| crystal | symmetry | functional | result |
|---|---|---|---|
| Ca2PtAu3Ge4 | #115 | r2SCAN meta-GGA | DOS(EF) (with SOC) 0.44 per eV per atom |
| Sc3HfFe8 | #160 | r2SCAN meta-GGA | DOS(EF) (with SOC) 0.29 per eV per atom; cohesive energy with SOC 4.77 eV/atom |